Simulation summary

RPBE ΔSCF on r2SCAN+rVV10 geometries gives a surface Ru atom (bonded to 6 Al and 4 Ru, and to 2 C of the adsorbate; 0.2 Å above the adsorbate-free surface's top heavy atom) beside intact adsorbed thiophene on clean RuAl(110) (1.00 nm⁻² coverage) (remark: its lab check passed, but had no case like this; at best metastable, as a reacted form is lower) a Ru 3d5/2 binding energy shift relative to the substrate peak of 0.29 eV.